Calculated properties

m-HfO₂(001), clean surface, etch step CH3F(g) → CH3 (on 1 O) + F (on 2 Hf) (CH3F breaking its C-F bond), 1.06 nm² cell / r2SCAN+rVV10 (remark: not checked against measurements; the surface is metastable, as it has a lower form) / activation energy from the adsorbed state: 1.22 eV / TS energy relative to separated reactants: 0.27 eV / barrier height for the reverse reaction: 3.08 eV
methylated amorphous SiO2 (a model of SiOCH), with 2.8 Si-CH3 and 1.4 OH per nm², reaction PhCOOH → C7H5O2* + H* (by O-H scission, opening one of the surface's Si-O bonds; PhCOOH = benzoic acid), 1.45 nm² cell / HSE06-D3(BJ)//r2SCAN+rVV10 (remark: r2SCAN+rVV10 missed its lab check on barriers; one patch of a glass that a learned potential made; the slab may have a lower form) / activation barrier from the adsorbed state: 1.76 eV / TS energy relative to separated reactants: 0.82 eV
bare GaSb(110) surface, reaction Al (adatom) + Ga (top layer) → Al (top layer) + Ga (adatom) (an adatom's exchange into the top layer), 1.58 nm² cell / r2SCAN+rVV10 (remark: not checked against measurements; its electronic state is in doubt) / activation energy E_a: 0.76 eV / activation energy of the reverse reaction starting from an intermediate: 1.11 eV
hydroxylated monoclinic ZrO2(-111), with 4.5 bridging OH per nm², reaction O-H* + O-Zr(NMe2)3* → (O)2Zr(NMe2)2* + HNMe2 (later ligand exchange; following O-H* + Zr(NMe2)4 → O-Zr(NMe2)3* + HNMe2; the grafted Zr is bonded to two O of the surface), 1.33 nm² cell / rev-vdW-DF2//r2SCAN+rVV10 (remark: r2SCAN+rVV10 missed its lab check on barriers) / activation energy E_a: 1.09 eV / ΔE‡_rev (adsorbed products): 0.61 eV
pristine anatase TiO₂(001), etch step CH3Cl(g) → CH3 (on 1 O) + Cl (on 1 Ti) (CH3Cl breaking its C-Cl bond), 1.28 nm² cell / rev-vdW-DF2//r2SCAN+rVV10 (remark: not checked against measurements) / activation energy from the adsorbed state: 0.84 eV / TS energy relative to separated reactants: 0.33 eV / barrier height for the reverse reaction: 1.60 eV
β-Si3N4(0001) with 6.0 NH2 and 6.0 NH per nm², etch step (*N)2HfF2 + H2O(g) → (*N)HfF2(OH) + *NH (H2O breaking the Hf-N back bond; once the site has reacted with 1 HF; Hf in place of the reacting Si atom; the site also has a dative bond to *NH; the site also has a dative bond to *NH2), 1.50 nm² cell / RPBE//r2SCAN+rVV10 (remark: r2SCAN+rVV10 missed its lab check on barriers; a higher saddle may lie on the way) / activation energy from the adsorbed state: 1.77 eV / barrier height relative to the separated reactants: 1.56 eV / backward barrier: 2.21 eV
clean Si(001)-(2×1) apart from the reaction site, reaction H* + H* → H2(g) (recombinative desorption) at facing atoms of two dimer rows (Si-H and Ge-H), 2.36 nm² cell / RPBE//r2SCAN+rVV10 (remark: r2SCAN+rVV10 missed its lab check on barriers; a bare dimer is flat rather than buckled in some state; a spin crossing wasn't calculated; a state with two lone dangling bonds may have a lower, spin-polarized form) / activation energy E_a: 2.03 eV
amorphous Si₂N₂O substrate exposing 1.7 NH₂, 3.4 OH and 3.4 NH sites per square nanometer, reaction PH3 → PH2* + H* (with the H going to the surface's N or O, opening one of the surface's Si-N bonds), 1.18 nm² cell / HSE06-D3(BJ)//r2SCAN+rVV10 (remark: r2SCAN+rVV10 missed its lab check on barriers; its edge-sharing tetrahedra may be unusually reactive; one patch of a glass that a learned potential made; the slab has a lower form) / activation barrier from the adsorbed state: 1.84 eV / TS energy relative to separated reactants: 1.43 eV
otherwise uncovered Si₀.₂₅Ge₀.₇₅(001)-2×1, commensurate with the silicon lattice at −3.0% strain, reaction Cl* + H* → HCl(g) (recombinative desorption) at the two atoms of one dimer (Si-Cl and Si-H), 2.36 nm² cell / RPBE//r2SCAN+rVV10 (remark: r2SCAN+rVV10 missed its lab check on barriers; one random arrangement of the alloy; the saddle may be that of another motion) / activation energy E_a: 2.23 eV / activation energy of the reverse reaction starting from an intermediate: 1.12 eV / E_a,overall incl. desorption (largest energy increase from any state to a later one): 2.23 eV
clean (110) surface of molybdenum, etch step SF6(g) → 4 F (each on 3 Mo) + SF2 (on 2 Mo) (SF6 breaking its S-F bond), 1.12 nm² cell / rev-vdW-DF2//r2SCAN+rVV10 (remark: not checked against measurements) / activation energy from the adsorbed state: -0.04 eV / TS energy relative to separated reactants: -0.23 eV / barrier height for the reverse reaction: 8.88 eV / E_a,overall (largest rise from any state to a later one): 0.00 eV
(110)-oriented silicon in which every top surface atom carries one H atom, etch step (*Si)(*SiH)2Si(OH) + H2O(g) + H2O(g) → (*SiH)2Si(OH)2 + *SiH + H2O(g) (H2O breaking the Si-Si back bond, with a second H2O as the proton's relay), 1.25 nm² cell / HSE06-D3(BJ)//r2SCAN+rVV10 with a CCSD(T) cluster correction (remark: r2SCAN+rVV10 missed its lab check on barriers; a higher saddle may lie on the way) / activation energy from the adsorbed state: 1.88 eV / barrier height relative to the separated reactants: 1.18 eV / ΔE‡_rev (adsorbed products → TS): 2.04 eV
bare InAs(110) surface, reaction Mg (adatom) + In (top layer) → Mg (top layer) + In (adatom) (an adatom's exchange into the top layer), 1.57 nm² cell / rev-vdW-DF2//r2SCAN+rVV10 (remark: not checked against measurements) / activation energy E_a: 0.88 eV / reverse activation barrier E_a(rev): 1.54 eV
AlN(0001), with NH2 on three in four of the top Al atoms and NH3 on the rest, reaction N-H* + Ru(EtCp)(dmpd) → N-Ru(dmpd)* + EtCpH (Ru(EtCp)(dmpd) = (2,4-dimethylpentadienyl)(ethylcyclopentadienyl)ruthenium), 1.00 nm² cell / r2SCAN+rVV10 (remark: this method missed its lab check on barriers; crowded by its periodic images; the polar slab has an unscreened field) / activation barrier from the adsorbed state: 3.36 eV / TS energy relative to separated reactants: 2.57 eV
amorphous Ta2O5 with 4.7 OH per nm², reaction C3H9Si* + H2O → C3H10OSi + H* at a full inhibitor layer of (dimethylamino)trimethylsilane (bound by SiMe3(NMe2) + H* → SiC3H9* + C2H7N; 3.9 per nm²), 1.27 nm² cell / HSE06-D3(BJ)//r2SCAN+rVV10 (remark: r2SCAN+rVV10 missed its lab check on layers' densities and losses; a higher saddle may lie on the way; one patch of a glass that a learned potential made; the slab has a lower form) / activation barrier from the adsorbed state: 1.77 eV / TS energy relative to separated reactants: 1.11 eV
α-AlF3(01-12) at its fivefold site, ligand transfer F* + GeCl4 → Cl* + GeFCl3, which hands Cl to a top Al atom (originally bonded to 5 F), 1.92 nm² cell / HSE06-D3(BJ)//r2SCAN+rVV10 (remark: r2SCAN+rVV10 missed its lab check on barriers; a lower path may exist) / activation energy from the adsorbed state: 0.50 eV / TS energy relative to separated reactants: -0.16 eV / barrier for the reverse step, starting from the adsorbed products: 0.12 eV
Ir(111), with a quarter layer of O in fcc hollows (2×2), reaction Pt(MeCp)Me3 → C9H15Pt* + H* (dissociative adsorption), 1.02 nm² cell / RPBE//r2SCAN+rVV10 (remark: r2SCAN+rVV10 missed its lab check on barriers) / activation energy from the adsorbed state: 0.83 eV / transition state energy with respect to the isolated reactants: 1.09 eV / reverse activation barrier E_a(rev): 0.30 eV / E_a,overall (largest energy increase from any state to a later one): 1.09 eV
clean tungsten (110) surface, reaction Si(OH)(OtBu)3 → Si(OtBu)3* + OH* (Si(OH)(OtBu)3 = tris(tert-butoxy)(hydroxy)silane), 1.13 nm² cell / r2SCAN+rVV10 (remark: this method missed its lab check on barriers; crowded by its periodic images; the adsorbed molecule has a nearly broken bond; the saddle may be that of another motion) / activation barrier from the adsorbed state: 0.09 eV
clean Si(001)-(2×1) surface with one Sb substituted just below the reaction site, reaction GeH4(g) → GeH3* + H* (dissociative adsorption) at the two atoms of one dimer (bare Si and bare Si), 2.36 nm² cell / rev-vdW-DF2//r2SCAN+rVV10 (remark: r2SCAN+rVV10 missed its lab check on barriers; a barrierless path may exist) / activation energy from the adsorbed state: 0.42 eV / transition state energy with respect to the isolated reactants: 0.07 eV / reverse activation barrier E_a(rev): 2.01 eV
Cu2O(100) with 5.6 bridging OH per nm² (a model of copper's native oxide), reaction O-H* + butanal → O-(butanal·H)*, 1.43 nm² cell / rev-vdW-DF2//r2SCAN+rVV10 (remark: r2SCAN+rVV10 missed its lab check on barriers) / activation barrier from the adsorbed state: 1.41 eV / TS energy relative to separated reactants: 0.78 eV
clean Ge(001)-(2×1) apart from the reaction site, reaction H* + H* → H2(g) (recombinative desorption) at neighbouring atoms of two dimers in one row (Ge-H and Ge-H), 2.56 nm² cell / rev-vdW-DF2//r2SCAN+rVV10 (remark: r2SCAN+rVV10 missed its lab check on barriers) / activation energy E_a: 1.26 eV / ΔE‡_rev (adsorbed products): 0.69 eV
Ga-adatom-stabilized clean GaN(0001̄)-(2×2) surface, reaction N2H4(g) → NH2* + NH2* (dissociative adsorption; NH2 goes to the N rest atom and NH2 to the Ga adatom) at an adatom and the nearest rest atom (bare Ga and bare N), 1.05 nm² cell / RPBE//r2SCAN+rVV10 (remark: r2SCAN+rVV10 missed its lab check on barriers) / activation energy from the adsorbed state: 1.22 eV / transition state energy with respect to the isolated reactants: 0.15 eV / reverse activation barrier E_a(rev): 2.32 eV
clean Si(001)-(2×1) capped with a single atomic layer of P, reaction 2 P (top layer) → P2(g) + a dimer vacancy (desorption of a group V dimer) at the two atoms of one dimer (bare P and bare P), 2.36 nm² cell / r2SCAN+rVV10 (remark: not checked against measurements; for the first to leave a perfect terrace; no saddle was found) / activation energy E_a: 5.81 eV
clean copper (111) surface, reaction [C2H3O2]* + MoCl5 → Cl* + [C2H3O2]MoCl4* at a full inhibitor layer of acetic acid (bound by AcOH → C2H3O2* + ½ H2; 6.7 per nm²), 1.48 nm² cell / r2SCAN+rVV10 (remark: not checked against measurements; a higher saddle may lie on the way; an unconfirmed saddle; the adsorbed precursor is ionized, so this holds only at about one per cell) / activation barrier from the adsorbed state: 1.10 eV
otherwise H-covered Si(001)-2×1, reaction Ge2H6(g) → GeH3* + GeH3* (dissociative adsorption; GeH3 goes to the Ga atom and GeH3 to the Si atom) at the two atoms of one dimer (bare Si and bare Ga), 2.36 nm² cell / HSE06-D3(BJ)//r2SCAN+rVV10 (remark: r2SCAN+rVV10 missed its lab check on barriers) / activation energy from the adsorbed state: 0.74 eV / transition state energy with respect to the isolated reactants: 0.00 eV / reverse activation barrier E_a(rev): 1.22 eV / E_a,overall (largest energy increase from any state to a later one): 0.74 eV
pristine (100) surface of TiN, reaction Mo(PhEt)2 → C16H19Mo* + H* (by C-H scission, on the surface's metal atoms; Mo(PhEt)2 = bis(ethylbenzene)molybdenum) at a full inhibitor layer of bis(dimethylamino)dimethylsilane (bound by SiMe2(NMe2)2 → SiC4H12N* + C2H6N*; 1.1 per nm²), less one molecule per cell,, 1.78 nm² cell / r2SCAN+rVV10 (remark: not checked against measurements; from a constrained structure, not a true saddle) / activation barrier from the adsorbed state: 0.98 eV
fluorinated (111)-oriented slab of bixbyite In₂O₃ with 3.4 × 10¹⁴ fluorine atoms per cm², ligand transfer F* + HI → I* + HF, which hands I to a top In atom (originally bonded to 3 O and 3 F), 1.78 nm² cell / ωB97M-V//r2SCAN+rVV10 (remark: r2SCAN+rVV10 missed its lab check on barriers) / activation energy from the adsorbed state: 0.70 eV / TS energy relative to separated reactants: 0.41 eV / barrier for the reverse step, starting from the adsorbed products: 2.09 eV / E_a,overall (largest rise from any state to a later one, incl. desorption): 1.02 eV
clean ruthenium (0001) surface, reaction Hacac → C5H7O2* + H* (by C-H scission; Hacac = acetylacetone (enol)), 1.01 nm² cell / r2SCAN+rVV10 (remark: this method missed its lab check on barriers) / activation barrier from the adsorbed state: 0.03 eV / TS energy relative to separated reactants: -2.13 eV
wurtzite ZnO(0001) with a bridging hydroxyl coverage of 5.6 OH/nm², reaction O-H* + AlCl3 → O-AlCl2* + HCl (first ligand exchange), 1.08 nm² cell / rev-vdW-DF2//r2SCAN+rVV10 (remark: r2SCAN+rVV10 missed its lab check on barriers; the polar slab has an unscreened field) / transition-state energy relative to an intermediate: 2.11 eV / transition state energy with respect to the isolated reactants: -1.87 eV / activation energy of the reverse reaction starting from an intermediate: 1.57 eV
bare tetragonal W2N(001), of the β-Mo2N type, reaction aniline → NHPh* + H* (by N-H scission, on the surface's metal atoms), 1.46 nm² cell / RPBE//r2SCAN+rVV10 (remark: r2SCAN+rVV10 missed its lab check on barriers; its electronic state is in doubt; the slab has a lower form) / activation barrier from the adsorbed state: 1.20 eV / TS energy relative to separated reactants: -0.08 eV
otherwise H-covered Si(001)-2×1, reaction Ge2H6(g) → GeH3* + GeH3* (dissociative adsorption; GeH3 goes to the Si atom and GeH3 to the As atom) at the two atoms of one dimer (bare Si and bare As), 2.36 nm² cell / r2SCAN+rVV10 (remark: this method missed its lab check on barriers) / activation energy from the adsorbed state: 0.60 eV / transition state energy with respect to the isolated reactants: 0.19 eV / reverse activation barrier E_a(rev): 0.72 eV / E_a,overall (largest energy increase from any state to a later one): 0.60 eV